| compound | space group | method | remark | Si2N2O–Si2As2O mixing energy (Cmc21 endmembers as reference) [meV/atom] |
|---|---|---|---|---|
| AsN3O2Si4 | P1 | hybrid DFT (HSE06) | doubtful: the cell and its end members may not have kept one structure | 192.3 |